Computed values

orthorhombic tin silicide (SnSi$_{5}$) (Imm2, No. 44) by PBE -> formation energy per atom 0.1 eV atom⁻¹
hexagonal ZnBC (P$\bar{6}$m2, No. 187) by r2SCAN -> formation energy per atom 0.3 eV atom⁻¹
tetragonal Ti$_{2}$NiZn intermetallic (P4/mmm, No. 123) by PBE -> formation energy per atom -0.3 eV atom⁻¹
tetragonal hafnium tantalum niobium nitride (HfTa$_{2}$Nb$_{2}$N$_{5}$) (I4/mmm, No. 139) by r2SCAN -> formation energy per atom -1.2 eV atom⁻¹
tetragonal lead zirconium oxide (PbZrO$_{3}$) (I4/m, No. 87) by PBEsol (remark: doubtful: it includes the strain energy of another functional's geometry) -> formation energy per atom -2.5 eV atom⁻¹
trigonal AuBNCl (P3m1, No. 156) by rev-vdW-DF2 -> formation energy per atom 0.6 eV atom⁻¹
Pt3Ni5Ge2Si2 (P3m1) by PBEsol -> formation energy per atom -0.4 eV atom⁻¹
rhombohedral calcium zinc oxide (CaZnO$_{2}$) (R3m, No. 160) by r2SCAN (remark: doubtful: it includes the strain energy of another functional's geometry) -> formation energy per atom -2.2 eV atom⁻¹
In3GaSe4 (P3m1) by LDA (remark: doubtful: it includes the strain energy of another functional's geometry) -> formation energy per atom -0.5 eV atom⁻¹
tetragonal barium titanium lead oxide (Ba$_{2}$TiPbO$_{6}$) (P4/mmm, No. 123) by PBEsol -> formation energy per atom -2.5 eV atom⁻¹
hexagonal InGaO$_{3}$ (P6$_{3}$/mmc, No. 194) by r2SCAN (remark: doubtful: it includes the strain energy of another functional's geometry) -> formation energy per atom -2.0 eV atom⁻¹
YLuAl2O6 (#164) by AM05 (remark: doubtful: it includes the strain energy of another functional's geometry) -> formation energy per atom -3.3 eV atom⁻¹